DFT results

[LAK on r2SCAN geometries] amorphous In-Ga-Zn-O (In:Ga:Zn = 1:3:6), Zn atom (bonded to 4 O at 1.96 to 2.02 Å), pristine structure from quench run 8 (remark: such values missed their lab check; a learned potential made the glass): ⁶⁷Zn quadrupole coupling C_Q (eQV_zz/h) = 33.9 MHz
[r2SCAN with semicore states] amorphous oxide of Ga and Zn in the atomic ratio 2:1, Zn atom (bonded to 4 O at 1.88 to 2.14 Å), pristine structure from quench run 4 (remark: such values missed their lab check; a learned potential made the glass): ⁶⁷Zn quadrupole coupling C_Q (eQV_zz/h) = 30.4 MHz
[r2SCAN] amorphous Ga-Zn oxide (Ga:Zn = 1:1), Zn atom (bonded to 3 O and 1 H; to 4 O without the defect; 1.95 Å from the defect) at an O vacancy holding two H (charge +2; as one H on metal and a hydroxyl; the missing O was bonded to 2 Ga and 1 Zn; nearest metals Ga at 1.8 Å, Zn at 2.2 Å, Ga at 2.9 Å, Zn at 3.1 Å and Ga at 3.2 Å) (remark: such values missed their lab check; a learned potential made the glass): ⁶⁷Zn quadrupole coupling C_Q (eQV_zz/h) = 37.5 MHz, EFG tensor asymmetry = 0.39
[r2SCAN] amorphous In-Ga-Zn-O (In:Ga:Zn = 3:1:2), Zn atom (bonded to 4 O; 3.95 Å from the defect) at interstitial H (charge -1; as H on metal; nearest metals In at 1.9 Å, In at 2.0 Å, Zn at 2.3 Å, Zn at 2.8 Å and In at 3.2 Å) (remark: such values missed their lab check; a learned potential made the glass; usually not the lowest form at this charge): ⁶⁷Zn quadrupole coupling C_Q (eQV_zz/h) = -27.4 MHz, EFG tensor asymmetry = 0.24
[HSE06 on r2SCAN geometries] amorphous In-Ga-Zn-O (In:Ga:Zn = 2:1:3), Zn atom (bonded to 4 O; 3.26 Å from the defect) at an O vacancy (charge 0; the missing O was bonded to 2 In, 1 Ga and 1 Zn; nearest metals In at 2.3 Å, In at 2.4 Å, Zn at 2.5 Å, Ga at 3.0 Å and Zn at 3.2 Å) (remark: such values missed their lab check; a learned potential made the glass; the sign means little, as η is near 1): ⁶⁷Zn quadrupole coupling C_Q (eQV_zz/h) = -29.4 MHz
[LAK on r2SCAN geometries] amorphous In-Ga-Zn-O (In:Ga:Zn = 1:3:2), Zn atom (bonded to 5 O; 3.61 Å from the defect) at interstitial H (charge -1; as a hydroxyl; nearest metals Zn at 2.3 Å, Zn at 2.4 Å, Ga at 2.6 Å, In at 2.6 Å and In at 3.0 Å) (remark: such values missed their lab check; a learned potential made the glass; metals trap two of the electrons, and in HSE06 such forms are almost never as stable as charge +1; the sign means little, as η is near 1): ⁶⁷Zn quadrupole coupling C_Q (eQV_zz/h) = 11.0 MHz
[r2SCAN] amorphous oxide of In and Zn in the atomic ratio 1:5, Zn atom (bonded to 4 O; 3.43 Å from the defect) at an O vacancy holding one H (charge -1; as H on metal; the missing O was bonded to 2 In and 2 Zn; nearest metals Zn at 1.8 Å, In at 2.3 Å, In at 2.4 Å, Zn at 2.7 Å and Zn at 3.6 Å) (remark: such values missed their lab check; a learned potential made the glass; it may ionize in a larger cell; metals trap two of the electrons, and in HSE06 such forms are almost never as stable as charge +1): ⁶⁷Zn quadrupole coupling C_Q (eQV_zz/h) = 13.9 MHz, EFG tensor asymmetry = 0.29
[r2SCAN] amorphous oxide of Ga and Zn in the atomic ratio 1:2, Zn atom (bonded to 4 O; 2.48 Å from the defect) at interstitial H (charge +1; as a hydroxyl; nearest metals Zn at 2.5 Å, Ga at 2.5 Å, Zn at 2.6 Å, Zn at 2.9 Å and Zn at 3.1 Å) (remark: such values missed their lab check; a learned potential made the glass): ⁶⁷Zn quadrupole coupling C_Q (eQV_zz/h) = 28.6 MHz, EFG tensor asymmetry = 0.23
[LAK on r2SCAN geometries] amorphous In-Ga-Zn-O (In:Ga:Zn = 1:1:4), Zn atom (bonded to 4 O at 1.92 to 2.17 Å), pristine structure from quench run 5 (remark: such values missed their lab check; a learned potential made the glass): ⁶⁷Zn quadrupole coupling C_Q (eQV_zz/h) = 32.6 MHz
[r2SCAN] amorphous InGaZnO4 of low density (4.75 g/cm³), Zn atom (bonded to 4 O; 3.18 Å from the defect) at an O vacancy (charge +2; the missing O was bonded to 1 In and 3 Zn; nearest metals Zn at 2.0 Å, Zn at 2.5 Å, In at 2.5 Å, Zn at 2.9 Å and Zn at 3.2 Å) (remark: such values missed their lab check; a learned potential made the glass): ⁶⁷Zn quadrupole coupling C_Q (eQV_zz/h) = 37.7 MHz, EFG tensor asymmetry = 0.19
[r2SCAN] amorphous oxide of Ga and Zn in the atomic ratio 1:5, Zn atom (bonded to 5 O; 3.72 Å from the defect) at an O vacancy (charge 0; the missing O was bonded to 1 Ga and 3 Zn; nearest metals Zn at 1.5 Å, Zn at 1.6 Å, Zn at 1.6 Å, Ga at 2.6 Å and Zn at 3.2 Å) (remark: such values missed their lab check; a learned potential made the glass): ⁶⁷Zn quadrupole coupling C_Q (eQV_zz/h) = -9.0 MHz, EFG tensor asymmetry = 0.83
[r2SCAN with semicore states] amorphous In-Ga-Zn-O (In:Ga:Zn = 5:1:6), Zn atom (bonded to 4 O at 1.96 to 2.05 Å), pristine structure from quench run 7 (remark: such values missed their lab check; a learned potential made the glass): ⁶⁷Zn quadrupole coupling C_Q (eQV_zz/h) = 24.1 MHz